Calculated properties

[r2SCAN] YAM (Al2O9Y4), (001) facet: surface energy σ = 1.4 J/m^2
[r2SCAN] Al3NZr5 (11-22) [No. 193]: surface energy σ = 1.8 J/m^2
[r2SCAN+rVV10] K3SbS4 [Cmc21], (110) surface: surface energy σ = 0.3 J/m^2
[r2SCAN] Bi3O2S3 [I4/mmm], (001) surface: surface energy σ = 0.2 J/m^2